Computed values

Compound & Space group & Theory & Result \\
\hline
K$_{2}$TiO$_{6}$H$_{6}$ & R$\bar{3}$ & r2SCAN+rVV10 & electron self-trapping energy 0.92 eV; depth of the self-trapped electron's level 2.02 eV; depth of the level of an electron self-trapped on Ti 2.02 eV \\
ZnEuLa$_{2}$O$_{5}$ & I4/mcm & r2SCAN meta-GGA & density 7.22 g/cm³; cohesive energy 5.87 eV/atom \\
Sr$_{3}$SiO$_{5}$ (strontium oxyorthosilicate) & P4/ncc & r2SCAN meta-GGA & hole self-trapping energy 0.78 eV; depth of the self-trapped hole's level 1.91 eV \\
TcLa$_{15}$O$_{16}$Se$_{4}$S$_{8}$ & Pmm2 & r2SCAN meta-GGA & bulk modulus 80 GPa \\